DFT results

Calculations on the reaction O-Mn(EtCp)* + H2S → O-Mn(SH)* + EtCpH (co-reactant's ligand exchange; following O-H* + Mn(EtCp)2 → O-Mn(EtCp)* + EtCpH; the grafted Mn is bonded to one O and one OH of the surface) on hydroxylated α-cristobalite SiO2(101) with 4.9 single silanols per nm² (periodic surface cell, 1.63 nm²) with ωB97M-V//r2SCAN+rVV10 (remark: r2SCAN+rVV10 missed its lab check on barriers) yield an Ea (relative to the adsorbed state) of 0.73 eV, a TS energy vs. separated reactants of 0.25 eV, a reverse barrier from the adsorbed products of 0.87 eV and a max(Ej − Ei) over all states i and later states j of the reaction path, including the desorbed state of 0.89 eV.

Calculations on the reaction N-H* + CoCp(CO)2 → N-Co(CO)2* + CpH (first ligand exchange) on β-phase Si3N4(0001) with surface group densities of 6.0 nm⁻² (NH2) and 6.0 nm⁻² (NH) (periodic surface cell, 1.50 nm²) with HSE06-D3(BJ)//r2SCAN+rVV10 (remark: r2SCAN+rVV10 missed its lab check on barriers) yield an Ea (relative to the adsorbed state) of 2.33 eV, a TS energy vs. separated reactants of 1.75 eV and a reverse barrier from the adsorbed products of 0.33 eV.

Calculations on the reaction Ge-H* + InMe3 → Ge-Me* + InHMe2 (ligand's swap with surface hydrogen) on Ge(100)-(2×1), with one H on each dimer atom (1.28 nm² cell) with ωB97M-V//r2SCAN+rVV10 (remark: not checked against measurements) yield an Ea (relative to the adsorbed state) of 1.49 eV, a TS energy vs. separated reactants of 0.89 eV, a reverse barrier from the adsorbed products of 1.51 eV and a max(Ej − Ei) over all states i and later states j of the reaction path, including the desorbed state of 1.49 eV.

With HSE06-D3(BJ)//r2SCAN+rVV10, we obtain for the etch step (*Si)(*SiH)2Si• + PF5(g) → (*Si)(*SiH)2SiF + PF4(g) (the dangling bond taking F from PF5) on (110)-oriented silicon in which every top surface atom carries one H atom (supercell cross-section 1.25 nm²) (remark: this method missed its lab check on barriers; semilocal DFT tends to lower or remove radicals' barriers) a forward barrier from the adsorbed state of 0.61 eV, an ETS (relative to separated reactants) of 0.47 eV, a reverse barrier from the adsorbed products of 0.89 eV and a max(E_later − E_earlier) over all pairs of states on the reaction pathway, desorption included of 0.61 eV.